First-principles data

formula	space group	system	theory	remark	result	expt.
RuSi2	Fm-3m	-	PBEsol	-	density of states at the Fermi level 0.834 states/eV per atom; mean Fermi velocity 5.338 10⁵ m/s	-
MoReP2Cl2	Cm	-	PBE+D3(BJ)	-	lattice constant a 12.50 Å; lattice constant b 3.151 Å; lattice constant c 5.402 Å; density 6.571 g/cm³; mean distance to the nearest neighbour 2.403 Å; β of the conventional cell 99.66 °	-
Sb2Se2Te	-	sheet, +0.75% biaxial strain in its plane	r²SCAN	doubtful: it includes the strain energy of another functional's geometry	energy relative to the unstrained cell -1.836 meV/atom	-
rock salt SnSe	-	-	SCAN	doubtful: it includes the strain energy of another functional's geometry	energy relative to the Cmcm structure 22.42 meV/atom	-
Co2GeS2Se	P21	+2.4% biaxial strain in the (010) plane	PET-OMat-S (machine-learned potential)	-	energy relative to the unstrained cell 15.13 meV/atom; mean in-plane stress, positive in tension 6.564 GPa	-
Mo3RuPt2Si3	P3m1	on the lattice of Mo3RuNi2Si3	PBE	-	mean distance to the nearest neighbour 2.420 Å; mean distance from the Pt site to its 8 nearest neighbours 2.493 Å	-
Ni	Fm-3m	spins ferromagnetic	PBE	-	net magnetic moment 0.6 μB per atom	Ni (fcc, Fm-3m): saturation moment per atom 0.606 μB (0 K)
Fe2RhNi	P4/mmm	-0.75% uniaxial strain along [001]	PBE	-	lattice constant a 3.029 Å; lattice constant c 10.92 Å; density 9.060 g/cm³; mean distance to the nearest neighbour 2.522 Å; shortest distance from Fe to its first shell of neighbours 2.471 Å; longest distance from Fe to its first shell of neighbours 2.607 Å	-